First-principles data

NbRh5Zn2 (I4/mmm) was studied in r²SCAN, where its imaginary dielectric function ε_2 (interband only) at 3 eV equals 24 and its imaginary dielectric function ε_2 (interband only) at 5 eV equals 7.2. SrMg7Ag5 (Imm2) was studied in r²SCAN, where its imaginary dielectric function ε_2 (interband only) at 3 eV equals 4.6 and its imaginary dielectric function ε_2 (interband only) at 5 eV equals 2.7. Within r2SCAN+rVV10, copper arsenide (Cu₇As) (Pmmn, no. 59) is found to have an imaginary dielectric function ε_2 (interband only) at 3 eV of 7.4 and an imaginary dielectric function ε_2 (interband only) at 5 eV of 6.9. Within r2SCAN+rVV10, terbium tritelluride (Cmcm, no. 63) is found to have an imaginary dielectric function ε_2 (interband only) at 0.5 eV of 26, an imaginary dielectric function ε_2 (interband only) at 0.75 eV of 32, an imaginary dielectric function ε_2 (interband only) at 1 eV of 14, an imaginary dielectric function ε_2 (interband only) at 1.25 eV of 6.8, an imaginary dielectric function ε_2 (interband only) at 1.5 eV of 4.2 and an imaginary dielectric function ε_2 (interband only) at 2 eV of 2.2. intermetallic LaY₃Al₄ (P4/mmm, no. 123) was studied in r²SCAN, where its imaginary dielectric function ε_2 (interband only) at 0.5 eV equals 4.8, its imaginary dielectric function ε_2 (interband only) at 0.75 eV equals 11, its imaginary dielectric function ε_2 (interband only) at 1 eV equals 23, its imaginary dielectric function ε_2 (interband only) at 1.25 eV equals 37, its imaginary dielectric function ε_2 (interband only) at 1.5 eV equals 39 and its imaginary dielectric function ε_2 (interband only) at 2 eV equals 32. BaSrCaFeO₆ (F4̄3m, no. 216) was studied in r2SCAN+U, where its imaginary dielectric function ε_2 (interband only) at 3 eV equals 8.9 and its imaginary dielectric function ε_2 (interband only) at 5 eV equals 4.7. intermetallic Ta₂Pt₉Cu (P4/mmm, no. 123) was studied in r²SCAN, where its imaginary dielectric function ε_2 (interband only) at 0.5 eV equals 25, its imaginary dielectric function ε_2 (interband only) at 0.75 eV equals 26, its imaginary dielectric function ε_2 (interband only) at 1 eV equals 40, its imaginary dielectric function ε_2 (interband only) at 1.25 eV equals 48, its imaginary dielectric function ε_2 (interband only) at 1.5 eV equals 45 and its imaginary dielectric function ε_2 (interband only) at 2 eV equals 33. intermetallic FeCo₂ (P4/mmm, no. 123) was studied in r²SCAN, where its imaginary dielectric function ε_2 (interband only) at 3 eV equals 20 and its imaginary dielectric function ε_2 (interband only) at 5 eV equals 4.5. intermetallic Mn₂Pt₅Cu (I4/mmm, no. 139) was studied in r²SCAN, where its imaginary dielectric function ε_2 (interband only) at 3 eV equals 18 and its imaginary dielectric function ε_2 (interband only) at 5 eV equals 5.3. Within r²SCAN, intermetallic VMnNi₆ (P4/mmm, no. 123) is found to have an imaginary dielectric function ε_2 (interband only) at 0.5 eV of 51, an imaginary dielectric function ε_2 (interband only) at 0.75 eV of 62, an imaginary dielectric function ε_2 (interband only) at 1 eV of 73, an imaginary dielectric function ε_2 (interband only) at 1.25 eV of 67, an imaginary dielectric function ε_2 (interband only) at 1.5 eV of 52 and an imaginary dielectric function ε_2 (interband only) at 2 eV of 41. YMgPt4Al2 (R-3m) was studied in r²SCAN, where its imaginary dielectric function ε_2 (interband only) at 3 eV equals 7.3 and its imaginary dielectric function ε_2 (interband only) at 5 eV equals 5.7. barium palladium germanide (Ba₃Pd₃Ge) (Cmcm, no. 63) was studied in r²SCAN, where its imaginary dielectric function ε_2 (interband only) at 3 eV equals 8.5 and its imaginary dielectric function ε_2 (interband only) at 5 eV equals 4.6.